Relaxed structures from a DFT study of the Σ25 (710)[001] symmetric tilt grain boundary in β-Sn

They can include metastable forms and reference structures, such as a clean host or a free molecule. Learned potentials proposed many of the starting structures, and made any amorphous part.

The cleaved cell (Sn84), relaxed in r2SCAN:
84
Lattice="3.1886 0 0 -1.5943 20.8009 0 0 0 47.7906" pbc="T T F"
Sn 0.513 6.851 7.028
Sn 0.573 9.983 7.085
Sn 0.751 13.024 7.517
Sn 0.868 16.062 7.877
Sn 0.877 19.082 8.35
Sn 2.537 1.288 8.728
Sn -0.089 4.304 8.904
Sn 2.023 7.121 9.71
Sn -0.338 9.991 9.922
Sn 2.083 12.884 10.253
Sn -0.448 15.815 10.611
Sn -1.014 18.753 11.067
Sn 1.206 0.921 11.446
Sn 0.425 3.824 11.863
Sn 1.269 6.622 12.625
Sn 0.453 9.544 12.845
Sn 1.234 12.463 13.231
Sn 0.511 15.411 13.559
Sn 1.293 18.336 14.032
Sn 2.064 0.457 14.43
Sn 2.893 3.372 14.825
Sn 2.062 6.247 15.505
Sn -0.253 9.162 15.761
Sn 2.074 12.078 16.101
Sn -0.357 15.021 16.424
Sn -1.189 17.925 16.951
Sn 1.316 0.031 17.322
Sn 0.477 2.957 17.718
Sn 1.384 5.806 18.44
Sn 0.41 8.7 18.714
Sn 1.247 11.635 19.007
Sn 0.549 14.608 19.305
Sn 1.365 17.498 19.929
Sn 0.456 20.4 20.246
Sn 2.843 2.546 20.642
Sn 1.938 5.388 21.43
Sn -0.241 8.272 21.665
Sn 2.124 11.215 21.867
Sn -0.509 14.217 22.111
Sn -1.237 17.091 22.892
Sn -0.24 19.974 23.158
Sn 0.665 2.204 23.465
Sn 1.408 4.981 24.605
Sn 0.323 7.876 24.697
Sn 1.256 10.777 24.746
Sn 0.705 13.734 24.839
Sn 1.579 16.504 26.119
Sn 0.023 19.41 26.149
Sn 0.028 1.29 26.176
Sn -0.678 13.735 27.562
Sn -0.267 7.89 27.734
Sn 1.924 10.79 27.658
Sn 1.753 5.015 27.824
Sn 2.598 2.238 28.868
Sn 0.312 19.993 29.143
Sn 1.247 17.059 29.305
Sn 0.549 14.235 30.292
Sn 1.114 11.227 30.56
Sn 0.211 8.311 30.793
Sn 1.293 5.448 31.001
Sn 0.388 2.59 31.711
Sn -0.416 20.457 32.078
Sn -1.224 17.526 32.25
Sn -0.555 14.642 33.088
Sn 2.018 11.672 33.397
Sn -0.413 8.732 33.738
Sn 1.805 5.831 33.998
Sn 2.68 2.953 34.562
Sn 1.944 0.031 34.966
Sn 1.094 17.884 35.146
Sn 0.36 15.072 35.983
Sn 1.062 12.143 36.353
Sn 0.428 9.182 36.723
Sn 1.038 6.239 37.023
Sn 0.383 3.326 37.522
Sn 1.156 0.45 37.907
Sn -1.272 18.377 38.042
Sn -0.254 15.542 38.92
Sn -0.787 12.515 39.068
Sn 2.342 9.513 39.449
Sn 2.373 6.497 39.754
Sn 2.219 3.495 40.255
Sn 0.357 18.146 40.714
Sn 2.028 0.474 40.762

The cleaved cell (Sn84), relaxed in r2SCAN:
84
Lattice="3.1886 0 0 -1.5943 20.8009 0 0 0 47.7906" pbc="T T F"
Sn 0.331 5.877 6.338
Sn 1.78 0.901 7.823
Sn 0.326 18.406 7.886
Sn 0.129 3.581 8.153
Sn 2.002 7.168 8.622
Sn -0.761 10.073 9.042
Sn -0.779 13.056 9.53
Sn -0.219 16.003 9.755
Sn -1.257 18.936 10.509
Sn 1.465 0.953 10.768
Sn 0.378 3.792 11.116
Sn 1.394 6.617 11.532
Sn 0.586 9.596 11.751
Sn 1.174 12.579 12.257
Sn 0.421 15.514 12.679
Sn 1.248 18.34 13.413
Sn 2.049 0.463 13.693
Sn 2.913 3.376 14.07
Sn 2.018 6.263 14.526
Sn -0.226 9.175 14.793
Sn 2.098 12.088 15.202
Sn -0.41 15.049 15.599
Sn -1.096 17.951 16.29
Sn 1.308 0.077 16.593
Sn 0.494 3.001 16.942
Sn 1.435 5.877 17.502
Sn 0.356 8.742 17.753
Sn 1.249 11.66 18.077
Sn 0.588 14.632 18.417
Sn 1.358 17.508 19.191
Sn 0.516 20.427 19.491
Sn 2.815 2.598 19.831
Sn 1.924 5.454 20.539
Sn -0.167 8.315 20.751
Sn 2.095 11.242 20.987
Sn -0.495 14.251 21.263
Sn -1.213 17.088 22.163
Sn -0.27 19.993 22.38
Sn 0.621 2.212 22.658
Sn 1.43 5.012 23.658
Sn 0.32 7.895 23.772
Sn 1.286 10.781 23.846
Sn 0.776 13.731 23.961
Sn 0.053 1.366 25.4
Sn 1.664 16.593 25.394
Sn -0.025 19.487 25.39
Sn -0.679 13.783 26.674
Sn -0.296 7.881 26.842
Sn 2.032 10.811 26.762
Sn 1.774 4.993 26.93
Sn 2.584 2.244 28.11
Sn 0.287 20.018 28.361
Sn 1.306 17.121 28.534
Sn 0.558 14.274 29.397
Sn 1.089 11.248 29.59
Sn 0.226 8.302 29.86
Sn 1.273 5.442 30.089
Sn 0.385 2.603 30.958
Sn -0.413 20.46 31.304
Sn -1.301 17.549 31.539
Sn -0.494 14.667 32.231
Sn 2.05 11.689 32.441
Sn -0.39 8.755 32.817
Sn 1.799 5.863 33.085
Sn 2.687 3.019 33.809
Sn 1.994 0.067 34.179
Sn 1.209 17.937 34.474
Sn 0.432 15.054 35.085
Sn 1.106 12.093 35.292
Sn 0.352 9.195 35.728
Sn 1.028 6.281 36.094
Sn 0.437 3.376 36.779
Sn 1.057 0.447 37.134
Sn -1.128 18.294 37.432
Sn -0.314 15.446 38.052
Sn 2.09 12.552 38.159
Sn -0.526 9.631 38.72
Sn 2.354 6.684 38.789
Sn 2.394 3.793 39.528
Sn 2.362 0.781 39.859
Sn 0.695 18.611 40.137
Sn 0.682 12.709 40.863
Sn 0.376 15.7 40.974
Sn 0.749 9.821 41.453
